Q: What does PBEsol give for a neutral native Se interstitial in Zn$_{7}$CdSeTe$_{7}$ (No. 1) (vs. pure elements, 32 atoms/cell)?
A: The E$_{f}$ is 1.52 eV.

Q: What does r2SCAN+D3(BJ) give for a neutral H vacancy (site 2 of 2) in RbH$_{4}$VO$_{2}$F$_{4}$ (No. 15) (vs. pure elements, 24 atoms/cell)?
A: The E$_{f}$ is 1.19 eV.

Task: estimate the PBEsol result for a neutral La vacancy (site 4 of 5) in AlYLa$_{14}$ (No. 123) (vs. pure elements, 32 atoms/cell).
Answer: E$_{f}$ 1.49 eV

Task: estimate the MACE-MPA-0 (machine-learned potential) result for a neutral Sn vacancy in SnPb$_{3}$Se$_{4}$ (No. 2) (vs. pure elements, 32 atoms/cell).
Answer: E$_{f}$ 1.06 eV

Task: estimate the r2SCAN+SOC result for a neutral Pt vacancy in Y5Pt2Ag (I4/mcm) (32-atom cell, from the pure elements).
Answer: E$_{f}$ 3.51 eV

Q: What does PET-OMAD-S (machine-learned potential) give for a neutral Sc vacancy in Sc$_{2}$LaMg$_{9}$ (No. 12) (vs. pure elements, 36 atoms/cell)?
A: The E$_{f}$ is 1.59 eV.

Task: estimate the BEEF-vdW result for a neutral Hf vacancy (site 3 of 3) in SnRu$_{6}$Hf$_{5}$ (No. 71) (vs. pure elements, 24 atoms/cell) (remark: doubtful: it includes the strain energy of another functional's geometry).
Answer: E$_{f}$ 4.65 eV

Q: What does r²SCAN give for a neutral O vacancy in Gd$_{2}$SrO$_{4}$ (No. 227) (vs. pure elements, 28 atoms/cell)?
A: The E$_{f}$ is 6.69 eV.

Task: estimate the PET-OMAD-S (machine-learned potential) result for a neutral Nb vacancy (next to 13 Nb and 1 V) in VNb$_{7}$ (No. 139) (32-atom host supercell, V-rich regime).
Answer: E$_{f}$ 2.50 eV

Q: What does mBEEF give for a neutral Pd vacancy (site 3 of 5) in Pd$_{12}$Y$_{3}$La (No. 123) (vs. pure elements, 32 atoms/cell) (remark: doubtful: it includes the strain energy of another functional's geometry)?
A: The E$_{f}$ is 1.61 eV.

Task: estimate the vdW-DF-C09 result for a neutral native S interstitial in Ga$_{3}$InS$_{4}$ (No. 160) (vs. pure elements, 32 atoms/cell) (remark: doubtful: it includes the strain energy of another functional's geometry).
Answer: E$_{f}$ 1.65 eV

Q: What does r2SCAN-L give for a neutral W vacancy in Pd$_{2}$W (No. 71) (27-atom host supercell, Pd-rich regime) (remark: doubtful: it includes the strain energy of another functional's geometry)?
A: The E$_{f}$ is 1.32 eV.

Task: estimate the r²SCAN result for a neutral Pd vacancy (next to 2 As and 2 Ge) in Pd$_{4}$La$_{2}$Ge$_{3}$As (No. 99) (vs. pure elements, 30 atoms/cell).
Answer: E$_{f}$ 1.09 eV

Task: estimate the LDA result for a neutral native Se interstitial in Sn$_{2}$TaS$_{4}$Se$_{2}$ (No. 12) (vs. pure elements, 27 atoms/cell) (remark: doubtful: it includes the strain energy of another functional's geometry).
Answer: E$_{f}$ 0.83 eV

Task: estimate the SOGGA result for a neutral Ca vacancy (site 1 of 2) in CaF$_{2}$ (No. 189) (27-atom host supercell, F-rich regime).
Answer: E$_{f}$ 2.08 eV

Task: estimate the PBEsol result for a neutral Ti vacancy (site 3 of 3) in Ti$_{5}$RbSe$_{8}$ (No. 12) (vs. pure elements, 28 atoms/cell) (remark: doubtful: it relaxed to a cell whose proportions differ from the given one's by over 8%).
Answer: E$_{f}$ 2.51 eV

Task: estimate the HSE06 result for a neutral Si vacancy in Fe-langasite Ba$_{3}$Fe$_{3}$Si$_{2}$TaO$_{14}$ (vs. pure elements, 46 atoms/cell) (remark: not the ground state; doubtful: it includes the strain energy of another functional's geometry).
Answer: E$_{f}$ 12.53 eV

Task: estimate the HSE06 result for a neutral Ti vacancy (site 2 of 2) in NbTiC (No. 160) (vs. pure elements, 24 atoms/cell) (remark: doubtful: it includes the strain energy of another functional's geometry).
Answer: E$_{f}$ 4.78 eV

Q: What does MS0 give for a neutral Al vacancy (6-fold site) in Al$_{3}$InMg$_{2}$O$_{8}$ (No. 12) (vs. pure elements, 28 atoms/cell) (remark: doubtful: it includes the strain energy of another functional's geometry)?
A: The E$_{f}$ is 11.47 eV.

Q: What does r²SCAN give for neutral interstitial K in tetragonal HKRb2Te (P4/mmm) (40-atom cell, from the pure elements) (remark: doubtful)?
A: The E$_{f}$ is 2.72 eV.

Q: What does HSE06 give for a neutral Zr vacancy (site 2 of 3) in RuZr$_{5}$ (No. 123) (24-atom host supercell, Zr-rich regime) (remark: doubtful: it includes the strain energy of another functional's geometry)?
A: The E$_{f}$ is 3.27 eV.

Q: What does PBEsol give for a neutral Zr vacancy (site 1 of 2) in Zr3TaN4 (R-3m) (32-atom cell, from the pure elements)?
A: The E$_{f}$ is 3.22 eV.

Task: estimate the r2SCAN+D3(BJ)-ATM result for a neutral In vacancy (site 5 of 7) in In7AlP4As4 (Pm) (32-atom cell, from the pure elements) (remark: doubtful: a missing or small moment may come from starting with too little spin, or none).
Answer: E$_{f}$ 4.12 eV

Q: What does HSE06 give for a neutral Sn vacancy (10-fold site) in Sn$_{4}$Ni$_{3}$ (No. 166) (28-atom host supercell, Sn-rich regime) (remark: doubtful: it includes the strain energy of another functional's geometry)?
A: The E$_{f}$ is 1.59 eV.

Q: What does HSE06 give for a neutral Ni-on-Co antisite (next to 10 Co and 2 Ni) in Co8Ni (I4/mmm) (27-atom cell, Co-rich) (remark: doubtful: it includes the strain energy of another functional's geometry)?
A: The E$_{f}$ is 0.83 eV.

Task: estimate the r2SCAN+rVV10 result for a neutral B-on-N antisite in r-BN (R3m) (64-atom cell, B-rich).
Answer: E$_{f}$ 4.67 eV

Q: What does LDA give for a neutral B vacancy (site 3 of 3) in OsPuB$_{4}$ (No. 65) (vs. pure elements, 24 atoms/cell) (remark: not the ground state; doubtful: it includes the strain energy of another functional's geometry)?
A: The E$_{f}$ is 1.62 eV.

Q: What does r2SCAN+SOC give for a neutral Mo vacancy (site 1 of 3) in Mo$_{3}$TaS$_{7}$Te (No. 156) (vs. pure elements, 36 atoms/cell) (remark: doubtful: it includes the strain energy of another functional's geometry)?
A: The E$_{f}$ is 3.96 eV.

Q: What does HSE06 give for a neutral Zr vacancy (site 2 of 2) in MoZrN$_{2}$ (No. 148) (vs. pure elements, 48 atoms/cell) (remark: doubtful: it includes the strain energy of another functional's geometry)?
A: The E$_{f}$ is 5.18 eV.

Q: What does r²SCAN give for neutral interstitial B in Cu$_{6}$Pt$_{5}$ (No. 1) (33-atom host supercell, Pt-rich regime)?
A: The E$_{f}$ is 0.19 eV.

Task: estimate the PBEsol result for a neutral Ba vacancy in Ni$_{2}$Pt$_{3}$Ba (No. 191) (vs. pure elements, 36 atoms/cell).
Answer: E$_{f}$ 4.69 eV

Task: estimate the BEEF-vdW result for a neutral Cu-on-Ge antisite in Cu$_{2}$GeSTe$_{2}$ (No. 8) (vs. pure elements, 30 atoms/cell) (remark: doubtful: it includes the strain energy of another functional's geometry).
Answer: E$_{f}$ 0.06 eV